First-principles data

DFT (r2SCAN) gives Ag2ZnSiSO3 [Pc] (remark: doubtful: the cell and its end members may not have kept one structure) an enthalpy of mixing ΔH_mix from the Pc end members Ag2ZnSiO4 and Ag2ZnSiS4 of -1.391 meV/atom.